We ran r2SCAN+rVV10 on the etch step (*Ge)GeH3 + *Ge-H → *Ge + *Ge + GeH4(g) (GeH4 leaving, with a neighbour's H; once the site has reacted with 2 H2) on hydrogen-passivated Si0.5Ge0.5(100)-2×1 surface with a single H bonded to every dimer atom (1.22 nm² slab model) (remark: one random arrangement of the alloy) and found that its Ge-H distance at the transition state (a bond that the reaction forms) is 1.62 Å, its germanium–hydrogen separation in the transition state for the bond that breaks is 2.07 angstrom and its scissile Ge–Ge bond length in the transition-state geometry is 3.18 angstrom.